DFT results

formula	system	theory	remark	Ru impurity moment [μB]
Ru occupying Al sites at a symmetric tilt boundary in CsCl-type RuAl (Σ = 5, boundary plane (210), tilt axis [001])	2.51 solute atoms/nm²	LDA	the functionals differ on the solute's moment	0.00